Calculated properties

crystal; space group; method; result
Na2Tl5Ag3Mg2Hg2S14; C222; r2SCAN; formation energy with respect to competing phases 30 meV per atom
Al2Cd2Hf8N5; P3m1; r2SCAN; "formation energy with respect to competing phases 35 meV per atom; density of states at the Fermi level 0.30 per eV per atom"
Nd10SiO40As9; I-4; r2SCAN; "formation energy with respect to competing phases 21 meV per atom; density of states at the Fermi level 0.06 per eV per atom"
Cu3GeTa3O11; R-3c; r2SCAN+U; formation energy with respect to competing phases 19 meV per atom
NaBeB3O6; C2221; r2SCAN; formation energy with respect to competing phases 73 meV per atom
SnAg4Ge3P4H12I8Br4; P1; HSE06; formation energy with respect to competing phases -3 meV per atom
Mo3Ni2Li2O12; P-1; r2SCAN+U; formation energy with respect to competing phases 13 meV per atom
RbGa2Al5O2N6; Cmc21; r2SCAN+rVV10; formation energy with respect to competing phases 60 meV per atom